Simulation summary

Compound & System & Functional & Remark & Result \\
\hline
gas-phase reaction HfMe → Hf + Me & - & a collision-limit estimate on r2SCAN-D4//PBE0-D3(BJ) & not checked against measurements; spin-orbit coupling is treated only roughly & common logarithm of an upper bound on the high-pressure-limit rate constant in s⁻¹ at 200 °C -13.0; common logarithm of an upper bound on the high-pressure-limit rate constant in s⁻¹ at 300 °C -8.0; common logarithm of an upper bound on the high-pressure-limit rate constant in s⁻¹ at 400 °C -4.5 \\
gas-phase reaction [InMe2(OAc)]2 → 2 InMe2(OAc) & - & a collision-limit estimate on r2SCAN-D4//PBE0-D3(BJ) & not checked against measurements & common logarithm of an upper bound on the high-pressure-limit rate constant in s⁻¹ at 200 °C 10.7; common logarithm of an upper bound on the high-pressure-limit rate constant in s⁻¹ at 300 °C 12.4 \\
the gas-phase reaction B(SiMe3)Cl2 → BCl2 + SiMe3 & - & a collision-limit estimate on ωB97M-V//PBE0-D3(BJ) & not checked against measurements & common logarithm of an upper bound on the high-pressure-limit rate constant in s⁻¹ at 200 °C -23.9; common logarithm of an upper bound on the high-pressure-limit rate constant in s⁻¹ at 300 °C -16.6; common logarithm of an upper bound on the high-pressure-limit rate constant in s⁻¹ at 400 °C -11.4 \\
gas-phase reaction Ti(NHEt)(NMe2)3 → Ti(NMe2)3 + NHEt & - & a collision-limit estimate on ωB97M-V//PBE0-D3(BJ) & not checked against measurements; unsure, as CCSD(T) disagrees & common logarithm of an upper bound on the high-pressure-limit rate constant in s⁻¹ at 200 °C -18.0; common logarithm of an upper bound on the high-pressure-limit rate constant in s⁻¹ at 300 °C -11.5; common logarithm of an upper bound on the high-pressure-limit rate constant in s⁻¹ at 400 °C -6.9 \\
the gas-phase reaction [MoCl4]2 → 2 MoCl4 & - & a collision-limit estimate on PBE0-D3(BJ) & not checked against measurements; a ground state's spin is unsure & common logarithm of an upper bound on the high-pressure-limit rate constant in s⁻¹ at 200 °C 12.9 \\
gas-phase reaction AlH3(NH2Me) → AlH3 + MeNH2 & - & a collision-limit estimate on ωB97M(2)//PBE0-D3(BJ) & not checked against measurements & common logarithm of an upper bound on the high-pressure-limit rate constant in s⁻¹ at 200 °C 3.2; common logarithm of an upper bound on the high-pressure-limit rate constant in s⁻¹ at 300 °C 5.6; common logarithm of an upper bound on the high-pressure-limit rate constant in s⁻¹ at 400 °C 7.3 \\
gas-phase reaction [InH]2 → 2 InH & - & a collision-limit estimate on r2SCAN-D4//PBE0-D3(BJ) & not checked against measurements & common logarithm of an upper bound on the high-pressure-limit rate constant in s⁻¹ at 200 °C 1.5; common logarithm of an upper bound on the high-pressure-limit rate constant in s⁻¹ at 300 °C 3.9; common logarithm of an upper bound on the high-pressure-limit rate constant in s⁻¹ at 400 °C 5.7 \\
gas-phase reaction GeCpMe3 → GeCpMe2 + Me & - & a collision-limit estimate on ωB97M-V//PBE0-D3(BJ) & not checked against measurements & common logarithm of an upper bound on the high-pressure-limit rate constant in s⁻¹ at 200 °C -18.0; common logarithm of an upper bound on the high-pressure-limit rate constant in s⁻¹ at 300 °C -11.6; common logarithm of an upper bound on the high-pressure-limit rate constant in s⁻¹ at 400 °C -7.1 \\
gas-phase reaction [Al(SH)3]2 → 2 Al(SH)3 & - & a collision-limit estimate on PBE0-D3(BJ) & not checked against measurements & common logarithm of an upper bound on the high-pressure-limit rate constant in s⁻¹ at 200 °C 2.0; common logarithm of an upper bound on the high-pressure-limit rate constant in s⁻¹ at 300 °C 5.0; common logarithm of an upper bound on the high-pressure-limit rate constant in s⁻¹ at 400 °C 7.1 \\
gas-phase reaction Cu(acac)(py) → Cu(acac) + pyridine & acac: acetylacetonato, py: pyridine & a collision-limit estimate on PBE0-D3(BJ) & not checked against measurements & common logarithm of an upper bound on the high-pressure-limit rate constant in s⁻¹ at 200 °C 3.8; common logarithm of an upper bound on the high-pressure-limit rate constant in s⁻¹ at 300 °C 6.4; common logarithm of an upper bound on the high-pressure-limit rate constant in s⁻¹ at 400 °C 8.2 \\
gas-phase reaction Mn(triaz)2 → Mn(triaz) + triaz & triaz: 1,3-diisopropyltriazenido & a collision-limit estimate on ωB97M(2)//PBE0-D3(BJ) & not checked against measurements & common logarithm of an upper bound on the high-pressure-limit rate constant in s⁻¹ at 200 °C -21.9; common logarithm of an upper bound on the high-pressure-limit rate constant in s⁻¹ at 300 °C -14.4; common logarithm of an upper bound on the high-pressure-limit rate constant in s⁻¹ at 400 °C -9.1 \\
gas-phase reaction SnMe3(OPh) → SnMe3 + OPh & - & a collision-limit estimate on r2SCAN-D4//PBE0-D3(BJ) & not checked against measurements & common logarithm of an upper bound on the high-pressure-limit rate constant in s⁻¹ at 200 °C -11.0; common logarithm of an upper bound on the high-pressure-limit rate constant in s⁻¹ at 300 °C -5.8; common logarithm of an upper bound on the high-pressure-limit rate constant in s⁻¹ at 400 °C -2.1 \\
gas-phase reaction [LaMe3]2 → 2 LaMe3 & - & a collision-limit estimate on CCSD(T)//PBE0-D3(BJ) & not checked against measurements & common logarithm of an upper bound on the high-pressure-limit rate constant in s⁻¹ at 200 °C -6.2; common logarithm of an upper bound on the high-pressure-limit rate constant in s⁻¹ at 300 °C -1.9; common logarithm of an upper bound on the high-pressure-limit rate constant in s⁻¹ at 400 °C 1.2 \\
gas-phase reaction HfCp2Me2 → HfCp2Me + Me & - & a collision-limit estimate on r2SCAN-D4//PBE0-D3(BJ) & not checked against measurements & common logarithm of an upper bound on the high-pressure-limit rate constant in s⁻¹ at 200 °C -9.7; common logarithm of an upper bound on the high-pressure-limit rate constant in s⁻¹ at 300 °C -4.8; common logarithm of an upper bound on the high-pressure-limit rate constant in s⁻¹ at 400 °C -1.3 \\
gas-phase reaction Pb(OH)4 → Pb(OH)3 + OH & - & a collision-limit estimate on CCSD(T)//PBE0-D3(BJ) & not checked against measurements & common logarithm of an upper bound on the high-pressure-limit rate constant in s⁻¹ at 200 °C -9.8; common logarithm of an upper bound on the high-pressure-limit rate constant in s⁻¹ at 300 °C -5.0; common logarithm of an upper bound on the high-pressure-limit rate constant in s⁻¹ at 400 °C -1.6 \\
gas-phase reaction SnH2Et2 → SnH2Et + Et & - & a collision-limit estimate on r2SCAN-D4//PBE0-D3(BJ) & not checked against measurements & common logarithm of an upper bound on the high-pressure-limit rate constant in s⁻¹ at 200 °C -6.4; common logarithm of an upper bound on the high-pressure-limit rate constant in s⁻¹ at 300 °C -1.8; common logarithm of an upper bound on the high-pressure-limit rate constant in s⁻¹ at 400 °C 1.4 \\
gas-phase reaction ZnH(NEt2) → ZnH + NEt2 & - & a collision-limit estimate on r2SCAN-D4//PBE0-D3(BJ) & not checked against measurements & common logarithm of an upper bound on the high-pressure-limit rate constant in s⁻¹ at 200 °C -12.7; common logarithm of an upper bound on the high-pressure-limit rate constant in s⁻¹ at 300 °C -7.3; common logarithm of an upper bound on the high-pressure-limit rate constant in s⁻¹ at 400 °C -3.6 \\
the gas-phase reaction ZrCl3(OMe) → ZrCl3 + OMe & - & a collision-limit estimate on ωB97M(2)//PBE0-D3(BJ) & not checked against measurements & common logarithm of an upper bound on the high-pressure-limit rate constant in s⁻¹ at 200 °C -35.2; common logarithm of an upper bound on the high-pressure-limit rate constant in s⁻¹ at 300 °C -25.8; common logarithm of an upper bound on the high-pressure-limit rate constant in s⁻¹ at 400 °C -19.2 \\
gas-phase reaction LaCp2(iPr) → LaCp2 + iPr & - & a collision-limit estimate on CCSD(T)//PBE0-D3(BJ) & not checked against measurements; a large T1 diagnostic & common logarithm of an upper bound on the high-pressure-limit rate constant in s⁻¹ at 200 °C -7.5; common logarithm of an upper bound on the high-pressure-limit rate constant in s⁻¹ at 300 °C -2.8; common logarithm of an upper bound on the high-pressure-limit rate constant in s⁻¹ at 400 °C 0.6 \\
gas-phase reaction AlF3(SMe2) → AlF3 + Me2S & - & a collision-limit estimate on ωB97M(2)//PBE0-D3(BJ) & not checked against measurements & common logarithm of an upper bound on the high-pressure-limit rate constant in s⁻¹ at 200 °C 4.0; common logarithm of an upper bound on the high-pressure-limit rate constant in s⁻¹ at 300 °C 6.4; common logarithm of an upper bound on the high-pressure-limit rate constant in s⁻¹ at 400 °C 8.0 \\
the gas-phase reaction GaHMe2 → GaHMe + Me & - & a collision-limit estimate on PBE0-D3(BJ) & not checked against measurements & common logarithm of an upper bound on the high-pressure-limit rate constant in s⁻¹ at 200 °C -15.8; common logarithm of an upper bound on the high-pressure-limit rate constant in s⁻¹ at 300 °C -9.8; common logarithm of an upper bound on the high-pressure-limit rate constant in s⁻¹ at 400 °C -5.6 \\
the gas-phase reaction ZrCl3(OiPr) → ZrCl3 + OiPr & - & a collision-limit estimate on ωB97M(2)//PBE0-D3(BJ) & not checked against measurements & common logarithm of an upper bound on the high-pressure-limit rate constant in s⁻¹ at 200 °C -36.9; common logarithm of an upper bound on the high-pressure-limit rate constant in s⁻¹ at 300 °C -27.2; common logarithm of an upper bound on the high-pressure-limit rate constant in s⁻¹ at 400 °C -20.4 \\
gas-phase reaction AlHF2 → AlF2 + H & - & a collision-limit estimate on r2SCAN-D4//PBE0-D3(BJ) & not checked against measurements & common logarithm of an upper bound on the high-pressure-limit rate constant in s⁻¹ at 200 °C -21.1; common logarithm of an upper bound on the high-pressure-limit rate constant in s⁻¹ at 300 °C -14.5; common logarithm of an upper bound on the high-pressure-limit rate constant in s⁻¹ at 400 °C -9.9 \\
gas-phase reaction Ca(NMe2)2 → Ca(NMe2) + NMe2 & - & a collision-limit estimate on ωB97M(2)//PBE0-D3(BJ) & not checked against measurements & common logarithm of an upper bound on the high-pressure-limit rate constant in s⁻¹ at 200 °C -8.7; common logarithm of an upper bound on the high-pressure-limit rate constant in s⁻¹ at 300 °C -3.9; common logarithm of an upper bound on the high-pressure-limit rate constant in s⁻¹ at 400 °C -0.5 \\
gas-phase reaction Hf(OMe)3(OiPr) → Hf(OMe)2(OiPr) + OMe & - & a collision-limit estimate on ωB97M-V//PBE0-D3(BJ) & not checked against measurements & common logarithm of an upper bound on the high-pressure-limit rate constant in s⁻¹ at 200 °C -33.4; common logarithm of an upper bound on the high-pressure-limit rate constant in s⁻¹ at 300 °C -24.0; common logarithm of an upper bound on the high-pressure-limit rate constant in s⁻¹ at 400 °C -17.4 \\
gas-phase reaction PbH → Pb + H & - & a collision-limit estimate on ωB97M-V//PBE0-D3(BJ) & not checked against measurements; spin-orbit coupling is treated only roughly & common logarithm of an upper bound on the high-pressure-limit rate constant in s⁻¹ at 200 °C -5.7; common logarithm of an upper bound on the high-pressure-limit rate constant in s⁻¹ at 300 °C -2.2; common logarithm of an upper bound on the high-pressure-limit rate constant in s⁻¹ at 400 °C 0.2 \\
gas-phase reaction Fe(dmbd)(CO)3 → Fe(CO)3 + dmbd & dmbd: 2,3-dimethylbutadiene & a collision-limit estimate on ωB97M(2)//PBE0-D3(BJ) & not checked against measurements; far from the other functionals & common logarithm of an upper bound on the high-pressure-limit rate constant in s⁻¹ at 200 °C -24.6; common logarithm of an upper bound on the high-pressure-limit rate constant in s⁻¹ at 300 °C -16.6; common logarithm of an upper bound on the high-pressure-limit rate constant in s⁻¹ at 400 °C -11.0 \\
gas-phase reaction Pd(OAc)2 → Pd(OAc) + OAc & - & a collision-limit estimate on PBE0-D3(BJ) & not checked against measurements & common logarithm of an upper bound on the high-pressure-limit rate constant in s⁻¹ at 200 °C -14.9; common logarithm of an upper bound on the high-pressure-limit rate constant in s⁻¹ at 300 °C -8.7; common logarithm of an upper bound on the high-pressure-limit rate constant in s⁻¹ at 400 °C -4.3 \\
gas-phase reaction SiH3(iBu) → SiH3 + iBu & - & a collision-limit estimate on ωB97M(2)//PBE0-D3(BJ) & not checked against measurements & common logarithm of an upper bound on the high-pressure-limit rate constant in s⁻¹ at 200 °C -20.9; common logarithm of an upper bound on the high-pressure-limit rate constant in s⁻¹ at 300 °C -13.9; common logarithm of an upper bound on the high-pressure-limit rate constant in s⁻¹ at 400 °C -9.0 \\
gas-phase reaction GeMe3(SMe) → GeMe3 + SMe & - & a collision-limit estimate on ωB97M-V//PBE0-D3(BJ) & not checked against measurements & common logarithm of an upper bound on the high-pressure-limit rate constant in s⁻¹ at 200 °C -17.5; common logarithm of an upper bound on the high-pressure-limit rate constant in s⁻¹ at 300 °C -11.2; common logarithm of an upper bound on the high-pressure-limit rate constant in s⁻¹ at 400 °C -6.8 \\
gas-phase reaction CoCp(CO)(OH2) → CoCp(OH2) + CO & - & a collision-limit estimate on r2SCAN-D4//PBE0-D3(BJ) & not checked against measurements; a ground state's spin is unsure & common logarithm of an upper bound on the high-pressure-limit rate constant in s⁻¹ at 200 °C -3.2; common logarithm of an upper bound on the high-pressure-limit rate constant in s⁻¹ at 300 °C 0.4; common logarithm of an upper bound on the high-pressure-limit rate constant in s⁻¹ at 400 °C 2.9 \\
the gas-phase reaction GeMe3(NEtMe) → GeMe2(NEtMe) + Me & - & a collision-limit estimate on ωB97M(2)//PBE0-D3(BJ) & not checked against measurements & common logarithm of an upper bound on the high-pressure-limit rate constant in s⁻¹ at 200 °C -17.6; common logarithm of an upper bound on the high-pressure-limit rate constant in s⁻¹ at 300 °C -11.3; common logarithm of an upper bound on the high-pressure-limit rate constant in s⁻¹ at 400 °C -6.9 \\